amorphous Ga-Zn oxide (Ga:Zn = 5:1), O atom (bonded to 3 Ga; 2.33 Å from the defect) at an O vacancy with one H 2.8 Å away (charge -1; as H on metal; the missing O was bonded to 3 Ga; the metals nearest to the vacant site are Ga at 1.5 Å, Ga at 1.6 Å, Ga at 2.3 Å, Ga at 2.9 Å and Ga at 3.1 Å) by HSE06 on r²SCAN geometries (remark: such values missed their lab check; a learned potential made the glass; metals trap two of the electrons) => quadrupole coupling C_Q of ¹⁷O 6.33 MHz
a-GaZnO (Ga:Zn = 1:1), O atom (bonded to 1 Ga and 3 Zn at 1.86 to 2.04 Å), pristine, quenched model 8 by LAK on r²SCAN geometries (remark: such values missed their lab check; a learned potential made the glass) => quadrupole coupling C_Q of ¹⁷O -2.76 MHz
amorphous multicomponent oxide with In, Ga and Zn cations in a mole ratio of 3:2:1, O atom (bonded to 3 In and 1 Zn; 3.24 Å from the defect) at interstitial H (charge -1; as a hydroxyl; nearest metals Ga at 2.4 Å, Ga at 2.5 Å, Zn at 2.5 Å, In at 2.7 Å and In at 2.7 Å) by HSE06 on r²SCAN geometries (remark: such values missed their lab check; a learned potential made the glass; it may ionize in a larger cell; metals trap two of the electrons, and in HSE06 such forms are almost never as stable as charge +1) => quadrupole coupling C_Q of ¹⁷O 2.31 MHz
a-InGaO (In:Ga = 2:1), O atom (bonded to 3 In and 1 Ga at 1.93 to 2.34 Å), pristine, quenched model 4 by r²SCAN with semicore states (remark: such values missed their lab check; a learned potential made the glass) => quadrupole coupling C_Q of ¹⁷O -1.03 MHz
a-GaZnO (Ga:Zn = 1:5), O atom (bonded to 4 Zn; 2.97 Å from the defect) at an O vacancy holding one H (charge +1; as H on metal; the missing O was bonded to 1 Ga and 3 Zn; nearest metals Zn at 1.9 Å, Ga at 2.0 Å, Zn at 2.0 Å, Zn at 2.4 Å and Zn at 3.1 Å) by LAK on r²SCAN geometries (remark: such values missed their lab check; a learned potential made the glass; the sign means little, as η is near 1) => quadrupole coupling C_Q of ¹⁷O 1.42 MHz
a-InGaO (In:Ga = 1:1), O atom (bonded to 1 In and 2 Ga; 2.47 Å from the defect) at interstitial H (charge -1; as a hydroxyl; nearest metals Ga at 2.4 Å, In at 2.5 Å, In at 2.6 Å, Ga at 3.1 Å and In at 3.2 Å) by HSE06 on r²SCAN geometries (remark: such values missed their lab check; a learned potential made the glass; metals trap two of the electrons, and in HSE06 such forms are almost never as stable as charge +1; includes a lasting rearrangement of the glass) => quadrupole coupling C_Q of ¹⁷O 4.64 MHz
amorphous Ga-Zn oxide (Ga:Zn = 2:1), O atom (bonded to 2 Ga and 1 Zn; 3.83 Å from the defect) at interstitial H (charge -1; as a hydroxyl; nearest metals Ga at 2.4 Å, Ga at 2.6 Å, Ga at 2.9 Å, Zn at 3.0 Å and Ga at 3.1 Å) by DFT (r2SCAN) (remark: such values missed their lab check; a learned potential made the glass; metals trap two of the electrons) => quadrupole coupling C_Q of ¹⁷O 5.55 MHz, field-gradient asymmetry η 0.60
a-InZnO (In:Zn = 1:3), O atom (bonded to 4 Zn; 3.40 Å from the defect) at interstitial H (charge -1; as a hydroxyl; nearest metals In at 2.5 Å, Zn at 2.5 Å, Zn at 2.6 Å, Zn at 2.6 Å and Zn at 2.7 Å) by HSE06 on r²SCAN geometries (remark: such values missed their lab check; a learned potential made the glass; it may ionize in a larger cell; metals trap two of the electrons, and in HSE06 such forms are almost never as stable as charge +1; includes a lasting rearrangement of the glass) => quadrupole coupling C_Q of ¹⁷O 1.60 MHz
amorphous In-Ga-Zn oxide (In:Ga:Zn = 1:3:2), O atom (bonded to 1 In, 2 Ga and 1 Zn; 2.70 Å from the defect) at an O vacancy (charge 0; the missing O was bonded to 1 In and 2 Ga; nearest metals Ga at 1.6 Å, Ga at 1.8 Å, In at 2.5 Å, Ga at 3.0 Å and Zn at 3.2 Å) by HSE06 on r²SCAN geometries (remark: such values missed their lab check; a learned potential made the glass) => quadrupole coupling C_Q of ¹⁷O -2.92 MHz
amorphous multicomponent oxide with In, Ga and Zn cations in a mole ratio of 1:1:4, O atom (bonded to 1 In and 2 Zn; 2.88 Å from the defect) at an O vacancy holding one H (charge -1; as H on metal; the missing O was bonded to 1 Ga and 2 Zn; nearest metals Zn at 1.4 Å, Ga at 1.8 Å, Zn at 2.0 Å, Zn at 3.4 Å and In at 3.6 Å) by DFT (r2SCAN) (remark: such values missed their lab check; a learned potential made the glass; it may ionize in a larger cell; metals trap two of the electrons, and in HSE06 such forms are almost never as stable as charge +1) => quadrupole coupling C_Q of ¹⁷O 4.84 MHz, field-gradient asymmetry η 0.31
a-InGaO (In:Ga = 1:5), O atom (bonded to 3 Ga at 1.81 to 2.06 Å), pristine, quenched model 3 by r²SCAN with semicore states (remark: such values missed their lab check; a learned potential made the glass) => quadrupole coupling C_Q of ¹⁷O 5.19 MHz
amorphous multicomponent oxide with In, Ga and Zn cations in a mole ratio of 4:1:1, O atom (bonded to 1 In, 1 Ga and 1 Zn; to 2 In, 1 Ga and 1 Zn without the defect; 2.71 Å from the defect) at interstitial H (charge -1; as a hydroxyl; nearest metals Ga at 2.5 Å, Ga at 2.5 Å, In at 2.6 Å, In at 2.7 Å and In at 2.8 Å) by DFT (r2SCAN) (remark: such values missed their lab check; a learned potential made the glass; the structure isn't a minimum in HSE06; metals trap two of the electrons, and in HSE06 such forms are almost never as stable as charge +1) => quadrupole coupling C_Q of ¹⁷O 3.65 MHz, field-gradient asymmetry η 0.80
amorphous multicomponent oxide with In, Ga and Zn cations in a mole ratio of 2:3:1, O atom (neighbours Ga at 1.86 Å (which has 4 O), Ga at 1.93 Å (5 O), In at 2.24 Å (6 O); 2.55 Å from the defect) at interstitial H (charge -1; as H on metal; nearest metals Ga at 1.7 Å, Zn at 1.7 Å, Ga at 2.5 Å, In at 3.5 Å and In at 3.6 Å) by HSE06 on r²SCAN geometries (remark: such values missed their lab check; a learned potential made the glass; usually not the lowest form at this charge; includes a lasting rearrangement of the glass) => quadrupole coupling C_Q of ¹⁷O 3.69 MHz, field-gradient asymmetry η 0.62
amorphous multicomponent oxide with In, Ga and Zn cations in a mole ratio of 1:3:6, O atom (bonded to 1 Ga and 2 Zn; 3.37 Å from the defect) at an O vacancy holding one H (charge +1; as H on metal; the missing O was bonded to 1 Ga and 3 Zn; nearest metals Ga at 1.7 Å, Zn at 2.0 Å, Zn at 2.1 Å, Zn at 2.6 Å and Zn at 3.4 Å) by LAK on r²SCAN geometries (remark: such values missed their lab check; a learned potential made the glass; the sign means little, as η is near 1) => quadrupole coupling C_Q of ¹⁷O -4.87 MHz
a-InZnO (In:Zn = 1:2), O atom (bonded to 4 Zn at 1.95 to 2.12 Å), pristine, quenched model 7 by r²SCAN with semicore states (remark: such values missed their lab check; a learned potential made the glass) => quadrupole coupling C_Q of ¹⁷O 4.56 MHz
a-GaZnO (Ga:Zn = 1:2), O atom (bonded to 4 Zn; 3.43 Å from the defect) at interstitial H (charge +1; as a hydroxyl; nearest metals Ga at 2.5 Å, Zn at 2.6 Å, Zn at 2.7 Å, Ga at 2.8 Å and Zn at 3.0 Å) by HSE06 on r²SCAN geometries (remark: such values missed their lab check; a learned potential made the glass; includes a lasting rearrangement of the glass) => quadrupole coupling C_Q of ¹⁷O -1.13 MHz
a-InGaO (In:Ga = 3:1), O atom (bonded to 3 In and 1 Ga; 3.00 Å from the defect) at an O vacancy with one H 3.6 Å away (charge -1; as H on metal; the missing O was bonded to 3 In and 1 Ga; the metals nearest to the vacant site are Ga at 1.3 Å, In at 1.7 Å, In at 2.6 Å, In at 2.6 Å and In at 3.7 Å) by LAK on r²SCAN geometries (remark: such values missed their lab check; a learned potential made the glass; metals trap two of the electrons, and in HSE06 such forms are almost never as stable as charge +1) => quadrupole coupling C_Q of ¹⁷O 2.79 MHz
amorphous Ga2O3, O atom (bonded to 3 Ga; 3.15 Å from the defect) at an O vacancy holding one H (charge +1; as H on metal; the missing O was bonded to 3 Ga; nearest metals Ga at 1.9 Å, Ga at 2.2 Å, Ga at 2.6 Å, Ga at 2.7 Å and Ga at 2.9 Å) by LAK on r²SCAN geometries (remark: such values missed their lab check; a learned potential made the glass) => quadrupole coupling C_Q of ¹⁷O 4.79 MHz
amorphous In-Ga-Zn oxide (In:Ga:Zn = 3:1:1), O atom (bonded to 2 In and 1 Ga at 1.83 to 2.14 Å), defect-free, quenched sample 6 by r²SCAN with semicore states (remark: such values missed their lab check; a learned potential made the glass) => quadrupole coupling C_Q of ¹⁷O 4.10 MHz
amorphous multicomponent oxide with In, Ga and Zn cations in a mole ratio of 2:1:3, O atom (bonded to 2 In and 2 Zn; 2.61 Å from the defect) at interstitial H (charge -1; as a hydroxyl; nearest metals Ga at 2.3 Å, Zn at 2.6 Å, Ga at 2.6 Å, In at 2.8 Å and In at 2.8 Å) by HSE06 on r²SCAN geometries (remark: such values missed their lab check; a learned potential made the glass; metals trap two of the electrons, and in HSE06 such forms are almost never as stable as charge +1; includes a lasting rearrangement of the glass) => quadrupole coupling C_Q of ¹⁷O -0.80 MHz
amorphous In-Ga-Zn oxide (In:Ga:Zn = 2:1:2), O atom (bonded to 3 In and 1 Ga; 3.24 Å from the defect) at an O vacancy holding two H (charge +2; as one H on metal and a hydroxyl; the missing O was bonded to 3 In and 1 Zn; nearest metals Zn at 1.9 Å, In at 2.1 Å, In at 2.2 Å, Ga at 3.7 Å and In at 3.8 Å) by DFT (r2SCAN) (remark: such values missed their lab check; a learned potential made the glass) => quadrupole coupling C_Q of ¹⁷O -4.38 MHz, field-gradient asymmetry η 0.70
amorphous multicomponent oxide with In, Ga and Zn cations in a mole ratio of 1:4:1, O atom (bonded to 1 In, 1 Ga and 1 Zn at 1.82 to 2.12 Å), pristine, quenched model 6 by LAK on r²SCAN geometries (remark: such values missed their lab check; a learned potential made the glass; the sign means little, as η is near 1) => quadrupole coupling C_Q of ¹⁷O -4.14 MHz
a-InZnO (In:Zn = 1:5), O atom (neighbours Zn at 1.89 Å (which has 3 O), Zn at 1.98 Å (4 O), Zn at 2.13 Å (4 O), Zn at 2.15 Å (4 O); 1.61 Å from the defect) at an O vacancy (charge +2; the missing O was bonded to 4 Zn; nearest metals Zn at 1.9 Å, Zn at 1.9 Å, Zn at 2.1 Å, Zn at 2.3 Å and Zn at 3.4 Å) by HSE06 on r²SCAN geometries (remark: such values missed their lab check; a learned potential made the glass; includes a lasting rearrangement of the glass) => quadrupole coupling C_Q of ¹⁷O -2.77 MHz, field-gradient asymmetry η 0.20
a-InZnO (In:Zn = 1:1), O atom (bonded to 2 In and 1 Zn; 2.92 Å from the defect) at an O vacancy holding one H (charge +1; as H on metal; the missing O was bonded to 2 In and 2 Zn; nearest metals Zn at 1.9 Å, In at 2.1 Å, In at 2.2 Å, Zn at 2.3 Å and Zn at 3.0 Å) by LAK on r²SCAN geometries (remark: such values missed their lab check; a learned potential made the glass) => quadrupole coupling C_Q of ¹⁷O 3.78 MHz